DFT results

compound	system	theory	remark	BE(O 1s) relative to E_vac of the surface prior to adsorption (single-line experimental calibration) [eV]	O 1s CLS relative to the substrate component [eV]
(0001)-oriented wurtzite-phase ZnO, surface-hydroxylated to 5.6 bridging OH groups/nm²	surface O atom (bonded to H and 2 Zn; donating an H bond to O; 0.2 Å above the adsorbate-free surface's top heavy atom; one of 2 alike) beside the adsorbed product of the step O-InMe(dmp)* + H2O → O-In(OH)(dmp)* + CH4 (earlier: InMe2(dmp) binds at O-H and loses Me as CH4; dmp = 3-dimethylaminopropyl), coverage 0.92 per nm²	PBEsol ΔSCF on r2SCAN+rVV10 geometries	its lab check passed, but had no case like this; the slab has an unscreened polarization field; the slab's own field lowers the top's lines by roughly 0.2 eV against the substrate's; the product may have lower forms	534.11	0.58